crystal & symmetry & case & functional & remark & result \\
\hline
BiSb2Sc4 & #122 & Cd on the Sb site (CdSb), sublattice concentration 1/8 & OFR2 & - & density of states within about 0.4 eV of the Fermi level 0.974 states/eV per atom \\
(100)-oriented MgMo2Si2 surface & #127 & slab thickness = 6.6 Å & GGA-PBEsol & - & work function 4.38 eV \\
(10-11)-oriented CaMg2O8P2 surface & #147 & slab thickness = 7.7 Å & AM05 & doubtful: it includes the strain energy of another functional's geometry & surface energy 0.50 J/m2 \\
GeBrAt & P3m1 & Se substituting for At, 1 in 9 & r²SCAN+rVV10 & - & substitution energy 0.84 eV \\